## diamond-cubic germanium (space group Fd-3m, no. 227), O_i-Al_Ge pair, defect charge -1, Cs point symmetry, lattice constants taken from experiment
RPBE results
d(Al–O) at the defect (64-atom host supercell, 1 k-point): 1.718 Å